1. PdNiGeSi (Pmc21), -1.2% uniaxial strain along [100]: PET-OMat-S (machine-learned potential) elastic strain energy 0.489 meV/atom, uniaxial stress σ (positive in tension) -0.810 GPa